First-principles data

According to r²SCAN+rVV10, the band of the Si-N stretch of NH2 bonded to Si (mixed with the motion of the slab's own bonds; 3 modes per cell) at the reacting site before the step N-H* + MoCl5 → N-MoCl4* + HCl on β-Si3N4(0001) with 6.0 NH2/nm² and 6.0 NH/nm² (slab model with a cell area of 1.5 nm²) (remark: such values missed their lab check in r2SCAN+rVV10) has an intensity-weighted band centre (harmonic) of 833 cm-1 and a harmonic wavenumber ν̃ of the deuterated analogue (D instead of H) of 790 cm-1.
At the r²SCAN+rVV10 level, zinc and vanadium co-doped zinc blende AlN, 25 at.% Zn and 12.5 at.% V on the cation sublattice (cell and ions relaxed to zero stress, single Al30Zn12V6N48 SQS cell) (remark: not checked against measurements) shows a ΔE relative to wurtzite of 35.1 meV per formula unit.
At the r²SCAN+rVV10 level, the band of the skeletal bend at C bonded to Mo and O (mixed with the skeletal bend at Mo bonded to five C and O; skeletal bend at O bonded to C and Hf; the 3rd highest in wavenumber of 3 such; 4 modes per cell) at the reacting site after the step Mo(CO)6 → Mo(CO)5* + CO on hydroxylated monoclinic HfO2(-111), with 2.3 terminal OH and 2.3 bridging OH per nm² (1.3 nm² cell) (remark: the product may have lower forms) shows a share of the assigned vibration in the band of 34 %.
At the r²SCAN with HSE06 band edges level, interstitial Ni in tetragonal BaTiO3 in P4mm (remark: the perfect host is probably unstable at 0 K; a lower state may be missing; such peaks were too low in GaN) shows a luminescence peak if a centre of charge +3 captures an electron radiatively of 1.63 eV.
At the scalar-relativistic ωB97M-V level, the P–Hf pair (neutral atoms, isolated) (lowest-energy electronic solution found, vs. two non-interacting atoms) (remark: not checked against measurements; lacks spin-orbit coupling, which matters here) shows an interatomic potential at 1.5 Å of 11.48 eV, an interatomic potential at 1.6 Å of 5.990 eV, an interatomic potential at 1.8 Å of -0.495 eV and an interatomic potential at 2 Å of -3.082 eV.
At the DFT-HSE06 level, a C dangling bond (backed by three Si) near the interface of Al2O3 on 4H-SiC(0001) (1.0 Å into the 4H-SiC from interface 2, the C face, (000-1), of 4H-SiC against Al2O3) (remark: one site in one model; shallow levels aren't counted) shows a lowest-formation-energy charge state with the Fermi level at the valence band edge of 4H-SiC of 0.00 e and a q at EF = E_CBM (4H-SiC) of -1 e.
At the PBEsol (partly with r²SCAN force constants) + T-matrix and Boltzmann transport level, a Mo_Ga center in GaAs (gallium monoarsenide) (defect density 1e20 cm-3, +1 charge state, 2 unpaired spins, electron-phonon scattering not included) (remark: the same calculation in r2SCAN missed its lab check on dopants that give free carriers; the defect's scattering is probably a little low; leaves out scattering by the defect's spin or reorientation; from a small supercell, whose images affect the defect strongly) shows a relative lowering of the 300 K lattice thermal conductivity of 29 % and a defect contribution to the thermal resistivity at 300 K of 11 m K/kW.
According to ωB97M-V//r²SCAN+rVV10, the etch reaction LaF3(s) + 3 C2H6(g) → La(C2H5)3(g) + 3 HF(g) of LaF3 bulk in P-3c1 (remark: only r2SCAN+rVV10 has a lab check's verdict) has a total reaction energy per atom removed of 13.09 eV.